compound & symmetry & functional & remark & energy of mixing from GeS and GeSe in the Amm2 structure [meV/atom] \\
\hline
Ge3Se2S & Amm2 & LDA & doubtful: it includes the strain energy of another functional's geometry & 1.773 \\